DFT results

LaSrSi4 (space group I-4m2, #119)
functional: r²SCAN
Si–Si nearest-neighbor distance: 2.29 Å
nearest-neighbour bond length d(La–Si): 3.14 Å
nearest-neighbour bond length d(Sr–Si): 3.17 Å

Au5Ag2La4 (space group P2/m, #10)
functional: r²SCAN
Ag–Ag nearest-neighbor distance: 2.61 Å
nearest-neighbour bond length d(Ag–Au): 2.72 Å
nearest-neighbour bond length d(La–Au): 3.06 Å

AlTaGe (space group F222, #22)
functional: r²SCAN
nearest-neighbour bond length d(Al–Ge): 2.66 Å
nearest-neighbour bond length d(Ta–Al): 2.67 Å
nearest-neighbour bond length d(Ta–Ge): 2.67 Å

Au2MnF8 (space group P-1, #2)
functional: r2SCAN+U+rVV10
nearest-neighbour bond length d(Mn–F): 1.78 Å
nearest-neighbour bond length d(Au–F): 2.00 Å